Relaxed structures from a DFT study of the gas-phase insertion HfI4 + SiHCl → Hf(SiHClI)I3

They can include metastable forms and fragments. Learned potentials proposed many of the starting structures.

A free molecule (1 Cl, 1 H, 1 Hf, 4 I and 1 Si atoms, singlet), relaxed in ωB97X-D3(BJ):
8
pbc="F F F"
Hf 0.957 0.338 -0.6
Cl -2.156 0.591 2.18
Si -1.009 -0.589 0.955
H -1.545 -1.962 1.128
I -1.717 -0.072 -1.463
I 2.377 -1.877 -0.344
I 1.595 2.201 1.164
I 1.498 1.369 -3.02

The reactants' complex (1 Cl, 1 H, 1 Hf, 4 I and 1 Si atoms, singlet), relaxed in ωB97X-D3(BJ):
8
pbc="F F F"
Hf -0.324 0.367 -0.856
I -2.489 -1.054 -0.339
I -1.265 2.637 -1.874
I 1.242 1.693 0.995
I 1.101 -0.718 -2.795
Si 1.422 -0.902 1.664
H 0.581 -1.079 0.303
Cl -0.269 -0.943 2.903
